Simulation summary

1. Cl-decorated O vacancy near the interface of amorphous HfO₂ on amorphous In₂O₃, d_int = 2.0 Å (in a-HfO₂, from interface #1): TASK (remark: one site in one model; includes a wider rearrangement of the stack; the same calculation in HSE06 missed its lab check) Et − Ev (+3/+1), a-In₂O₃ 0.56 eV